Calculated properties

crystal, case, theory, remark, quadrupole coupling C_Q of ¹⁷O [MHz]
reduced-density amorphous InGaZnO4 (ρ = 5.24 g cm⁻³), "O atom (bonded to 1 In and 2 Ga; 3.46 Å from the defect) at an O vacancy (charge +2; the missing O was bonded to 2 In and 2 Zn; nearest metals In at 2.0 Å, Zn at 2.2 Å, Zn at 2.3 Å, Ga at 3.4 Å and Ga at 3.8 Å)", LAK on r2SCAN geometries, such values missed their lab check; a learned potential made the glass; includes a lasting rearrangement of the glass, 5.81